DFT results

Crystal & Space group & Theory & Remark & Result \\
\hline
Cs6SiS4 & P63mc & r²SCAN+rVV10 & - & second-largest principal plasma energy ħω_p as a fraction of the largest 1; α_sol (flat surface) 85 %; daylight transmittance at a film thickness of 10 nm 86 %; plasmonic figure of merit −ε′/ε″ at 633 nm 0.00; optical reflectivity at a wavelength of 633 nm 10 %; reflectivity difference ΔR between polarisations at λ = 633 nm 3 points \\
BiTi2Zr & Cmcm & r²SCAN+rVV10 & - & second-largest principal plasma energy ħω_p as a fraction of the largest 0.99; α_sol (flat surface) 47 %; daylight transmittance at a film thickness of 200 nm 0.00 %; plasmonic figure of merit −ε′/ε″ at 555 nm 0.00; optical reflectivity at a wavelength of 555 nm 51 %; reflectivity difference ΔR between polarisations at λ = 555 nm 1 points \\
La2N & R-3m & r²SCAN & - & second-largest principal plasma energy ħω_p as a fraction of the largest 1; α_sol (flat surface) 48 %; daylight transmittance at a film thickness of 10 nm 48 %; plasmonic figure of merit −ε′/ε″ at 633 nm 0.42; optical reflectivity at a wavelength of 633 nm 58 %; reflectivity difference ΔR between polarisations at λ = 633 nm 3 points \\
Hf8C4N3 & C2/m & r²SCAN & - & second-largest principal plasma energy ħω_p as a fraction of the largest 0.93; α_sol (flat surface) 48 %; daylight transmittance at a film thickness of 10 nm 34 %; plasmonic figure of merit −ε′/ε″ at 633 nm 0.00; optical reflectivity at a wavelength of 633 nm 49 %; reflectivity difference ΔR between polarisations at λ = 633 nm 1 points \\
WTaB & Cmcm & r²SCAN & - & second-largest principal plasma energy ħω_p as a fraction of the largest 0.99; α_sol (flat surface) 43 %; daylight transmittance at a film thickness of 10 nm 21 %; plasmonic figure of merit −ε′/ε″ at 633 nm 0.00; optical reflectivity at a wavelength of 633 nm 53 %; reflectivity difference ΔR between polarisations at λ = 633 nm 2 points \\
Ni5MnAs & P4/mmm & r²SCAN & - & second-largest principal plasma energy ħω_p as a fraction of the largest 0.85; α_sol (flat surface) 38 %; plasmonic figure of merit −ε′/ε″ at 1064 nm 0.00; optical reflectivity at a wavelength of 1064 nm 63 %; reflectivity difference ΔR between polarisations at λ = 1064 nm 7 points \\
C40 vanadium disilicide & - & r²SCAN & - & second-largest principal plasma energy ħω_p as a fraction of the largest 0.67; α_sol (flat surface) 51 %; daylight transmittance at a film thickness of 10 nm 20.8 %; plasmonic figure of merit −ε′/ε″ at 555 nm 0.00; optical reflectivity at a wavelength of 555 nm 50 %; reflectivity difference ΔR between polarisations at λ = 555 nm 1 points \\
Pt3Sc2Si2 & Pbam & r²SCAN & - & second-largest principal plasma energy ħω_p as a fraction of the largest 0.82; α_sol (flat surface) 51 %; daylight transmittance at a film thickness of 10 nm 19 %; plasmonic figure of merit −ε′/ε″ at 633 nm 0.00; optical reflectivity at a wavelength of 633 nm 52 %; reflectivity difference ΔR between polarisations at λ = 633 nm 12 points \\
khatyrkite (copper dialuminide) & - & r²SCAN & - & second-largest principal plasma energy ħω_p as a fraction of the largest 0.94; α_sol (flat surface) 23 %; daylight transmittance at a film thickness of 200 nm 0.00 %; plasmonic figure of merit −ε′/ε″ at 555 nm 0.38; optical reflectivity at a wavelength of 555 nm 73 %; reflectivity difference ΔR between polarisations at λ = 555 nm 12 points \\
WC-type hafnium monosulfide & P-6m2 & r²SCAN & only rough, in a semimetal & second-largest principal plasma energy ħω_p as a fraction of the largest 0.77 \\
Sc4Sb3Te & Cmmm & r²SCAN+rVV10 & - & second-largest principal plasma energy ħω_p as a fraction of the largest 0.99; α_sol (flat surface) 59 %; daylight transmittance at a film thickness of 10 nm 32 %; plasmonic figure of merit −ε′/ε″ at 633 nm 0.00; optical reflectivity at a wavelength of 633 nm 39 %; reflectivity difference ΔR between polarisations at λ = 633 nm 2 points \\
L12 Ni3Mn & Pm-3m & r²SCAN & - & second-largest principal plasma energy ħω_p as a fraction of the largest 1; α_sol (flat surface) 38 %; daylight transmittance at a film thickness of 10 nm 13.1 %; plasmonic figure of merit −ε′/ε″ at 555 nm 0.12; optical reflectivity at a wavelength of 555 nm 64 %; reflectivity difference ΔR between polarisations at λ = 555 nm 0 points \\
GaTa3C2 & P63/mmc & r²SCAN & - & second-largest principal plasma energy ħω_p as a fraction of the largest 1; α_sol (flat surface) 42 %; daylight transmittance at a film thickness of 10 nm 10 %; plasmonic figure of merit −ε′/ε″ at 633 nm 0.00; optical reflectivity at a wavelength of 633 nm 60 %; reflectivity difference ΔR between polarisations at λ = 633 nm 2 points \\
CuGePSe & R3m & r²SCAN & - & second-largest principal plasma energy ħω_p as a fraction of the largest 1; α_sol (flat surface) 66 %; daylight transmittance at a film thickness of 10 nm 47 %; plasmonic figure of merit −ε′/ε″ at 633 nm 0.00; optical reflectivity at a wavelength of 633 nm 30 %; reflectivity difference ΔR between polarisations at λ = 633 nm 9 points \\
Hf3C2O & C2/m & r²SCAN+rVV10 & - & second-largest principal plasma energy ħω_p as a fraction of the largest 0.71; α_sol (flat surface) 41 %; daylight transmittance at a film thickness of 10 nm 54 %; plasmonic figure of merit −ε′/ε″ at 633 nm 0.63; optical reflectivity at a wavelength of 633 nm 59 %; reflectivity difference ΔR between polarisations at λ = 633 nm 20 points \\
Fe4Zr3Si4 & Immm & r²SCAN & - & second-largest principal plasma energy ħω_p as a fraction of the largest 0.81; α_sol (flat surface) 47 %; daylight transmittance at a film thickness of 10 nm 24 %; plasmonic figure of merit −ε′/ε″ at 633 nm 0.00; optical reflectivity at a wavelength of 633 nm 52 %; reflectivity difference ΔR between polarisations at λ = 633 nm 1 points \\
Al2Ti6C & Fm-3m & r²SCAN & - & second-largest principal plasma energy ħω_p as a fraction of the largest 1; α_sol (flat surface) 46 %; daylight transmittance at a film thickness of 200 nm 0.00 %; plasmonic figure of merit −ε′/ε″ at 555 nm 0.00; optical reflectivity at a wavelength of 555 nm 48 %; reflectivity difference ΔR between polarisations at λ = 555 nm 0 points \\
Sc3SiTe2 & P-3m1 & r²SCAN & - & second-largest principal plasma energy ħω_p as a fraction of the largest 1; α_sol (flat surface) 59 %; daylight transmittance at a film thickness of 10 nm 36 %; plasmonic figure of merit −ε′/ε″ at 633 nm 0.00; optical reflectivity at a wavelength of 633 nm 42 %; reflectivity difference ΔR between polarisations at λ = 633 nm 2 points \\
Sc2BiTe & R-3m & r²SCAN & - & second-largest principal plasma energy ħω_p as a fraction of the largest 0.98; α_sol (flat surface) 59 %; daylight transmittance at a film thickness of 10 nm 39 %; plasmonic figure of merit −ε′/ε″ at 800 nm 0.00; optical reflectivity at a wavelength of 800 nm 34 %; reflectivity difference ΔR between polarisations at λ = 800 nm 0 points \\
Hg5Te4Se & R3m & r²SCAN+rVV10 & only rough, in a semimetal & second-largest principal plasma energy ħω_p as a fraction of the largest 1 \\
MnCo5Ga6 & P4/mmm & r²SCAN & - & second-largest principal plasma energy ħω_p as a fraction of the largest 1; α_sol (flat surface) 48 %; daylight transmittance at a film thickness of 200 nm 0.00 %; plasmonic figure of merit −ε′/ε″ at 555 nm 0.00; optical reflectivity at a wavelength of 555 nm 47 %; reflectivity difference ΔR between polarisations at λ = 555 nm 2 points \\
CuNi2Ca2 & Cmce & r²SCAN+rVV10 & - & second-largest principal plasma energy ħω_p as a fraction of the largest 0.79; α_sol (flat surface) 44 %; daylight transmittance at a film thickness of 10 nm 29 %; plasmonic figure of merit −ε′/ε″ at 633 nm 0.07; optical reflectivity at a wavelength of 633 nm 52 %; reflectivity difference ΔR between polarisations at λ = 633 nm 16 points \\
Zr3O & R-3c & r²SCAN & - & second-largest principal plasma energy ħω_p as a fraction of the largest 0.65; α_sol (flat surface) 45 %; daylight transmittance at a film thickness of 200 nm 0.00 %; plasmonic figure of merit −ε′/ε″ at 555 nm 0.00; optical reflectivity at a wavelength of 555 nm 53 %; reflectivity difference ΔR between polarisations at λ = 555 nm 9 points \\
In2TiMg & P4/mmm & r²SCAN+rVV10 & - & second-largest principal plasma energy ħω_p as a fraction of the largest 0.62; α_sol (flat surface) 45 %; daylight transmittance at a film thickness of 10 nm 18 %; plasmonic figure of merit −ε′/ε″ at 633 nm 0.00; optical reflectivity at a wavelength of 633 nm 51 %; reflectivity difference ΔR between polarisations at λ = 633 nm 8 points \\
Ga2Bi5O12 & C2/m & r²SCAN & - & second-largest principal plasma energy ħω_p as a fraction of the largest 0.55; α_sol (flat surface) 79 %; daylight transmittance at a film thickness of 10 nm 65 %; plasmonic figure of merit −ε′/ε″ at 633 nm 0.00; optical reflectivity at a wavelength of 633 nm 24 %; reflectivity difference ΔR between polarisations at λ = 633 nm 7 points \\
NiTmGe & Pnma & r²SCAN & - & second-largest principal plasma energy ħω_p as a fraction of the largest 0.74; α_sol (flat surface) 51 %; daylight transmittance at a film thickness of 10 nm 32 %; plasmonic figure of merit −ε′/ε″ at 633 nm 0.00; optical reflectivity at a wavelength of 633 nm 49 %; reflectivity difference ΔR between polarisations at λ = 633 nm 13 points \\
PbGe3 & P-4m2 & r²SCAN+rVV10 & - & second-largest principal plasma energy ħω_p as a fraction of the largest 1; α_sol (flat surface) 54 %; daylight transmittance at a film thickness of 10 nm 29 %; plasmonic figure of merit −ε′/ε″ at 1550 nm 0.00; optical reflectivity at a wavelength of 1550 nm 51 %; reflectivity difference ΔR between polarisations at λ = 1550 nm 4 points \\
HfTeS & P3m1 & r²SCAN+rVV10 & only rough, in a semimetal & second-largest principal plasma energy ħω_p as a fraction of the largest 1 \\
AlFe2Nd & Pmma & r²SCAN+rVV10 & - & second-largest principal plasma energy ħω_p as a fraction of the largest 0.98; α_sol (flat surface) 42 %; daylight transmittance at a film thickness of 10 nm 24 %; plasmonic figure of merit −ε′/ε″ at 1550 nm 0.15; optical reflectivity at a wavelength of 1550 nm 70 %; reflectivity difference ΔR between polarisations at λ = 1550 nm 7 points \\
V2Ti2C3 & C2/m & r²SCAN & - & second-largest principal plasma energy ħω_p as a fraction of the largest 0.82; α_sol (flat surface) 47 %; daylight transmittance at a film thickness of 10 nm 27 %; plasmonic figure of merit −ε′/ε″ at 633 nm 0.00; optical reflectivity at a wavelength of 633 nm 51 %; reflectivity difference ΔR between polarisations at λ = 633 nm 2 points \\
hexagonal ditungsten trinitride & - & r²SCAN & - & second-largest principal plasma energy ħω_p as a fraction of the largest 1; α_sol (flat surface) 64 %; plasmonic figure of merit −ε′/ε″ at 1064 nm 0.00; optical reflectivity at a wavelength of 1064 nm 24 %; reflectivity difference ΔR between polarisations at λ = 1064 nm 8 points \\
Sn3Cu2La3 & Cmcm & r²SCAN & - & second-largest principal plasma energy ħω_p as a fraction of the largest 0.91; α_sol (flat surface) 49 %; daylight transmittance at a film thickness of 10 nm 25 %; plasmonic figure of merit −ε′/ε″ at 633 nm 0.00; optical reflectivity at a wavelength of 633 nm 51 %; reflectivity difference ΔR between polarisations at λ = 633 nm 5 points \\